{"compound": "NaBaAs", "space_group": "F-43m, cubic", "method": "vdW-DF-C09", "modulus of rigidity (Hill average) [GPa]": 9.52, "Hill-averaged Young's modulus [GPa]": 25.72, "second-order elastic constant C11 [GPa]": 53.72, "second-order elastic constant C12 [GPa]": 16.29, "second-order elastic constant C44 [GPa]": 5.84}
{"compound": "CsMgCl3 (cesium magnesium chloride)", "space_group": "Pm-3m, cubic", "system": "on the lattice of CsCdCl3", "method": "HSE06+BSE", "binding energy E_b of the lowest-energy direct exciton [eV]": 0.799, "lowest bright exciton energy [eV]": 4.311, "BSE refractive index at 589 nm": 1.819}
{"compound": "RaBaSe2", "space_group": "R-3m", "method": "DFT (PBEsol)", "formation enthalpy [eV atom⁻¹]": -1.99}
{"compound": "RbYSTe", "space_group": "R3m, rhombohedral", "method": "HISS", "calculated lowest direct bandgap [eV]": 3.252, "directionally averaged hole effective mass (harmonic mean) [m_e]": 0.438, "modulus of rigidity (Hill average) [GPa]": 23.54, "Hill-averaged Young's modulus [GPa]": 58.46, "second-order elastic constant C11 [GPa]": 74.20, "second-order elastic constant C12 [GPa]": 20.99}